Simulation summary

We ran HSE06 on Cs<sub>2</sub>(HF)(HF<sub>2</sub>)Cl (space group Fmm2) and found that its calculated min. direct gap is 7.07 eV and its calculated energy gap including spin-orbit interaction is 7.06 eV. We ran r²SCAN on Mn<sub>2</sub>BiTe (space group P-6m2) and found that its average QTAIM atomic volume of Mn is 14.6 Å^3, its average QTAIM atomic volume of Bi is 34.6 Å^3 and its average QTAIM atomic volume of Te is 34.4 Å^3. When Nb<sub>12</sub>RuIn<sub>3</sub> (space group Pmmm) is calculated with r²SCAN, the reflectivity for light of wavelength 450 nm is 59 %, the reflectivity for light of wavelength 550 nm is 62 %, the reflectivity for light of wavelength 633 nm is 65 % and the reflectivity for light of wavelength 650 nm is 65 %. When C8H16HgMnN12S8 (space group I-4) is calculated with r2SCAN+rVV10, the magnetic moment per atom is 0.1 Bohr magnetons per atom. We ran r²SCAN on Nb<sub>5</sub>Ru<sub>6</sub>Sn (space group Immm) and found that its plasma frequency is 3.12 eV, its root-mean-square Fermi velocity is 2.58 ×10⁵ m/s, its ρλ is 14.4 ×10⁻¹⁶ Ω m², its smallest intraband plasma frequency is 2.40 eV, its plasma frequency along the direction where it is highest is 3.56 eV and its ρ<sub>0λ</sub> along the best axis is 11.1 ×10⁻¹⁶ Ω m². We ran r²SCAN on V<sub>2</sub>WAl (space group P4/mmm) and found that its unscreened Drude plasma energy is 2.71 eV, its minimum unscreened ħω_p over polarizations is 1.59 eV, its lowest plasmon energy is 20.96 eV, its solar absorptance at zero transmittance is 41 %, its visible light transmittance of a 10 nm film is 14 % and its spectral extent of optical hyperbolicity is 0.01 eV. When MnSbSe (space group P2<sub>1</sub>/c) is calculated with r²SCAN, the g(E<sub>F</sub>) is 0.24 per eV per atom. We ran r2SCAN+rVV10 on NbRuTe<sub>4</sub> (space group Pmn2<sub>1</sub>) and found that its calculated energy gap including spin-orbit interaction is 0.00 eV.